Within PBEsol, the (010) surface of VIr5 in Cmmm (11.4 Å film) is found to have a work function of 5.18 eV.
monoclinic Ba₃Pb₅Si₄O₁₆ in No. 6 was studied in MACE-MPA-0 (machine-learned potential), where its highest zone-centre vibration of the computed cell equals 871.0 cm⁻¹.
Within MACE-MPA-0 (machine-learned potential), tetragonal Ti₅PtZn₂ in No. 139 is found to have a shear modulus (Hill average) of 24.64 GPa, a Young's modulus (Hill average) of 69.41 GPa, a Poisson's ratio (Hill average) of 0.408, a longitudinal speed of sound in a polycrystal of 4.645 km/s, a transverse speed of sound in a polycrystal of 1.828 km/s and an elastic Debye temperature of 245.3 K.
Within PBEsol, Sc2HfGa in P4/mmm (remark: without LO-TO splitting) is found to have a highest zone-center phonon frequency of 209 cm-1.